Calculated properties

1. Al₂Ga₂GeO₈ in C2/m, #12, +2.4% uniaxial strain along [001], other dimensions held: DFT (PBE) electron effective mass 0.31 m_e
2. Al₅In₂N₇ in I4̄m2, #119: DFT (PBEsol) electron effective mass 0.24 m_e
3. 24R-silicon carbide, -1.5% biaxial strain in the (0001) plane: DFT (PBEsol) electron effective mass 0.48 m_e [expt.: unstrained SiC (α, P63mc): electron mass 0.6 m_e (averaged effective mass)]
4. rhombohedral aluminum carbide in R3̄m, #166, +3% biaxial strain in the (0001) plane: DFT (r2SCAN) (remark: doubtful) electron effective mass 0.33 m_e
5. Ca2CdSnF8 in P4mm: PBE+D3(BJ) electron effective mass 0.79 m_e
6. YScIn2N4 in Cm: LAK electron effective mass 0.19 m_e
7. GeSi2O6 in C2/c, on the lattice of SnSi2O6: DFT (r2SCAN) electron effective mass 0.54 m_e
8. Pb₂RbCsBr₆ in P4/mmm, #123: DFT (PBEsol) electron effective mass 0.19 m_e
9. ZrSn3S8 in R-3m, -0.75% biaxial strain in the (0001) plane: DFT (PBEsol) electron effective mass 0.46 m_e
10. zirconia in Fm3̄m, #225, on the lattice of CeO2: DFT (PBEsol) electron effective mass 0.98 m_e
11. Mg2HgZnS4 in Cm: DFT (LDA) (remark: doubtful) electron effective mass 0.15 m_e
12. NaH₆TeO₆F in R3, #146, -0.8% uniaxial strain along [0001]: DFT (PBEsol) electron effective mass 0.72 m_e
13. RbBSe3 in P21/c, +0.8% biaxial strain in the (100) plane: DFT (PBE) electron effective mass 0.83 m_e
14. MoVTaO₈ in Cm, #8, at 5 GPa: DFT (r2SCAN) electron effective mass 1.16 m_e
15. K₅ClBr₄ in I4/mmm, #139: DFT (r2SCAN) electron effective mass 0.41 m_e
16. Ge3Si3N8 in Cc, at 5 GPa: DFT (PBE) electron effective mass 0.39 m_e